First-principles data

formula	space group	method	remark	mixing enthalpy with respect to P21/c ZrS<sub>2</sub> and P21/c ZrSe<sub>2</sub> [meV per atom]
Zr<sub>4</sub>Se<sub>5</sub>S<sub>3</sub>	P1, No. 1	HSE	doubtful: it includes the strain energy of another functional's geometry	18.62
Zr<sub>4</sub>Se<sub>3</sub>S<sub>5</sub>	P1, No. 1	HSE	doubtful: it includes the strain energy of another functional's geometry	16.76